orthorhombic ordered SnCdSe0.5Te1.5 (Cmmm) was studied in DFT-PBEsol, where its E_form equals -0.32 eV per atom. Within hybrid DFT (HSE06), tetragonal Ni5Fe (P4/mmm) is found to have an average DOS within approximately ±0.2 eV of the Fermi level of 0.419 states/eV per atom, a spin polarization near the Fermi level of -51.97 % and a highest spin magnetic moment among all atomic sites of 3.155 μB. Within DFT (r2SCAN), hexagonal Al3PdIr2Zr3 (P-62m) is found to have an E_form of -0.98 eV per atom. Within DFT-PBEsol, GaTa2C MAX phase (P6_3/mmc) (+2% isotropic strain within the (0001) plane) is found to have an average DOS within approximately ±0.2 eV of the Fermi level of 0.406 states/eV per atom, a ΔE vs. the undeformed cell of 9.470 meV atom⁻¹ and an average in-plane stress (tensile positive) of 5.518 GPa. triclinic ZnCu2SiSSe3 (P1) was studied in rev-vdW-DF2+U, where its me* equals 0.15 m_0. orthorhombic ordered MgS0.25Se0.5Te0.25 (Pmm2) (P = 2 GPa) was studied in HSE06@PBE, where its calculated minimum vertical band gap equals 2.858 eV. Within r2SCAN-L, rhombohedral PdNiCa2O6 (R-3) (R-3 configuration, 0% heteroatomic pairs) (remark: doubtful: it includes the strain energy of another functional's geometry) is found to have a relative energy vs. R3 ordering of 7.253 meV atom⁻¹. fluorite-type Sn2Pt (Fm-3m) (+1.5% isotropic strain within the (111) plane) was studied in optB88-vdW, where its average DOS within approximately ±0.2 eV of the Fermi level equals 0.391 states/eV per atom, its mean carrier speed at the Fermi energy equals 8.612 10⁵ m/s, its ΔE vs. the undeformed cell equals 3.499 meV atom⁻¹ and its average in-plane stress (tensile positive) equals 1.496 GPa.